DFT results

DFT-PBEsol gives Ge6S5Se (P-3m1) (remark: without LO-TO splitting) a highest optical phonon frequency at Γ of 255 cm⁻¹. HSE06+D3(BJ) gives orthorhombic SiSSe (Cmmm, no. 65) (at 2 gigapascals) a calculated direct band gap of 2.951 eV.